First-principles data

We ran PBEsol on the (11-20) surface of GaAl3AsSb3 [P3m1] (10.7 Å film) and found that its E_surf is 0.51 J/m2. We ran BEEF-vdW on the (001) surface of WPt2Ni2 [C2/m] (8.6 Å film) (remark: doubtful: it includes the strain energy of another functional's geometry) and found that its E_surf is 2.26 J/m2. We ran r2SCAN on the (1 0 0) face of RaI4 [P-1] (11.6 Å film) (remark: doubtful: it includes the strain energy of another functional's geometry) and found that its E_surf is 0.14 J/m2. When the (10-11) surface of TaNiSi [R-3m] (13.2 Å film) is calculated with PBEsol, the E_surf is 2.46 J/m2. We ran PBEsol on the (1 0 0) face of O'3-NaNiO2 [C2/m] (5.0 Å film) and found that its E_surf is 0.82 J/m2. When the (1 1 0) face of VRuCoGa [P4mm] (6.3 Å film) is calculated with PBEsol, the E_surf is 2.05 J/m2. We ran r2SCAN on the (0 0 1) face of Ba2AuSe [Pmmn] (9.4 Å film) and found that its E_surf is 0.58 J/m2. We ran r2SCAN+SOC on the (1 0 0) face of Sn3Sb2As [I4/mmm] (8.5 Å film) (remark: doubtful: it includes the strain energy of another functional's geometry) and found that its E_surf is 0.35 J/m2. When the (100) surface of Sc5Fe [C2/m] (20.4 Å film) is calculated with PET-OMat-S (machine-learned potential), the E_surf is 0.78 J/m2. We ran r2SCAN+SOC on the (1 0 0) face of SrAuP [I-4m2] (6.4 Å film) (remark: doubtful: it includes the strain energy of another functional's geometry) and found that its E_surf is 1.01 J/m2. We ran HSE06 on the (0001) surface of MoGe2 [P6222] (9.0 Å film) (remark: doubtful: it includes the strain energy of another functional's geometry) and found that its E_surf is 1.66 J/m2. When the (0 0 1) face of RhGa4 [P-421c] (13.0 Å film) is calculated with optB88-vdW (remark: doubtful: it includes the strain energy of another functional's geometry), the E_surf is 0.95 J/m2. When the (11-20) surface of La3Bi2Te [P-3m1] (9.2 Å film) is calculated with HSE06 (remark: doubtful: it includes the strain energy of another functional's geometry), the E_surf is 0.86 J/m2. When the (1 1 0) face of Co2Si [Pnma] (7.3 Å film) is calculated with PBEsol, the E_surf is 2.87 J/m2. We ran r2SCAN on the (1 0 0) face of MoPt2 [Immm] (5.5 Å film) and found that its E_surf is 2.22 J/m2. When the (10-10) face of Hf3Pd2In3 [P-62m] (12.9 Å film) is calculated with SevenNet-0 (machine-learned potential), the E_surf is 1.49 J/m2. When the (1 1 1) face of AuCu3-type TbTl3 (5.4 Å film) is calculated with PBEsol (remark: not the ground state), the E_surf is 0.69 J/m2. We ran PBEsol on the (110) surface of LaYAgZn [F-43m] (12.9 Å film) and found that its E_surf is 0.97 J/m2. When the (001) surface of YGeBi [Cmcm] (6.2 Å film) is calculated with SevenNet-0 (machine-learned potential), the E_surf is 0.54 J/m2. We ran PET-OMAD-S (machine-learned potential) on the (10-10) face of ScHf2N3 [P-3m1] (11.0 Å film) and found that its E_surf is 3.25 J/m2. We ran r2SCAN+rVV10+SOC on the (110) surface of CsSnS3 [P-1] (14.4 Å film) (remark: doubtful: it includes the strain energy of another functional's geometry) and found that its E_surf is 0.25 J/m2. When the (100) surface of Ni2AgSn [Ama2] (8.8 Å film) is calculated with WC (remark: doubtful: it includes the strain energy of another functional's geometry), the E_surf is 1.30 J/m2. When the (001) surface of TiTa2Ge6 [C222] (20.2 Å film) is calculated with r2SCAN, the E_surf is 2.02 J/m2. We ran LDA on the (010) surface of HgZn4Te5 [Imm2] (10.9 Å film) (remark: doubtful: it includes the strain energy of another functional's geometry) and found that its E_surf is 0.39 J/m2.